compound	symmetry	functional	remark	formation energy referenced to the R3̄ phases of Li₈HfO₆ and Na₈HfO₆ [meV atom⁻¹]
Na₅Li₃HfO₆	R3	SevenNet-0 (machine-learned potential)	doubtful: the cell and its end members may not have kept one structure	-4.639